DFT results

Formula & Symmetry & Theory & Remark & Formation enthalpy [eV/atom] \\
\hline
ordered SrSe$_{0.5}$Te$_{0.5}$ & R$\bar{3}$m, no. 166 & LAK & doubtful: it includes the strain energy of another functional's geometry & -2.08 \\